Calculated properties

[DFT-PBEsol] Ti2Hf3Sc3N8 in R-3m: density of states within about 0.4 eV of the Fermi level = 0.312 states/eV per atom, energy of mixing from Sc3Hf5N8 and Sc3Ti5N8 in the R-3m structure = 25.38 meV/atom
[OFR2] RhFeTa4 in P4/mcc: density of states within about 0.4 eV of the Fermi level = 0.946 states/eV per atom
[r²SCAN+D4] Cu6CaAs2 in P4/mmm, point defect As_{i}^{0}, 36-atom simulation cell: density of states within about 0.4 eV of the Fermi level = 0.306 states/eV per atom
[r²SCAN+rVV10] Mo5V3N8 in P2/m: density of states within about 0.4 eV of the Fermi level = 0.359 states/eV per atom
[DFT-r2SCAN] ordered PtSe1.5Te0.5 in Pm, point defect V_{Se}^{0} (site 3 of 3), 24-atom simulation cell: density of states within about 0.4 eV of the Fermi level = 0.324 states/eV per atom
[r²SCAN+D3(BJ)-ATM] Ta4AlSi in P4/mcc, W substituting for Ta, 1 in 16: density of states within about 0.4 eV of the Fermi level = 0.556 states/eV per atom
[DFT-r2SCAN] Ni5PdFe4Mn2 in P2/m, point defect V_{Ni}^{0} (next to 6 Fe, 2 Mn, 3 Ni and 1 Pd), 24-atom simulation cell (remark: doubtful: it relaxed to a cell whose proportions differ from the given one's by over 8%): density of states within about 0.4 eV of the Fermi level = 0.630 states/eV per atom, spin polarisation near the Fermi level = -52.91 %, net spin moment of the cell = 47.04 μB, largest spin moment on one atom = 3.837 μB
[DFT-HSE06] Cu2CoTi in Fmmm: density of states within about 0.4 eV of the Fermi level = 0.283 states/eV per atom
[DFT-HSE06] W3V3N4 in P4mm, point defect Vac_{V}^{0} (site 2 of 3), 40-atom simulation cell: density of states within about 0.4 eV of the Fermi level = 0.328 states/eV per atom
[DFT-HSE06] IrCu7 in Fm-3m: density of states within about 0.4 eV of the Fermi level = 0.319 states/eV per atom
[DFT-HSE06] PdPbO2 in Imma, point defect Cr_{Pd}, substituted fraction x = 1/8: density of states within about 0.4 eV of the Fermi level = 0.003 states/eV per atom, net spin moment of the cell = 4 μB, largest spin moment on one atom = 3.121 μB
[DFT-PBEsol] In3PtLa in I4mm, point defect Hg_{In} (9-fold site), substituted fraction x = 1/15: density of states within about 0.4 eV of the Fermi level = 0.475 states/eV per atom
[DFT-r2SCAN] Al3MgBa2Ge4 in P-4m2, point defect V_{Ge}^{0} (site 2 of 3), 30-atom simulation cell: density of states within about 0.4 eV of the Fermi level = 0.241 states/eV per atom
[HSEsol] IrFe3Sc2 in R-3m, point defect Mn_{Fe}, substituted fraction x = 1/12: density of states within about 0.4 eV of the Fermi level = 0.309 states/eV per atom, spin polarisation near the Fermi level = -18.77 %, net spin moment of the cell = 27.31 μB, largest spin moment on one atom = 3.346 μB
[DFT-r2SCAN] Al5RuMo2 in P4/mmm, point defect V_{Ru}^{0}, 32-atom simulation cell: density of states within about 0.4 eV of the Fermi level = 0.593 states/eV per atom
[DFT (LDA)] ZrCuAl in P-6m2, neutral Cu-on-Al antisite, 36-atom cell: density of states within about 0.4 eV of the Fermi level = 0.694 states/eV per atom